Simulation summary

CsAsF6 in R-3 by DFT-LDA => low-frequency dielectric constant 4.5